Simulation summary

With DFT (r2SCAN), we obtain for monoclinic rubidium lithium cadmium oxide (RbLiCdO₂) (C2/m) a cell volume per atom of 15.7 Å3/atom.